crystal; symmetry; system; method; Ni-Al bond length (most elongated bond of this type) under a shear strain of 17.5% [Å]
NiAl; Pm-3m; under a constant hydrostatic pressure of 8 GPa, in shear on (110) along [001], other stresses relaxed, stress and strain counted from the hydrostatic state; r²SCAN; 2.703